Simulation summary

* clean (-111) face of ZrO2 in the monoclinic phase, Cl atom (bonded to 2 Zr of the surface) of reacted Cl2 (split into Cl (on O) and Cl (on Zr)), coverage 0.75 × 10¹⁴ cm⁻²: r²SCAN+rVV10 (remark: other products may be lower) shortest bond length Cl-Zr (to the surface) 2.58 Å, longest bond length Cl-Zr (to the surface) 3.01 Å, height above the adsorbate-free surface's top heavy atom 0.9 Å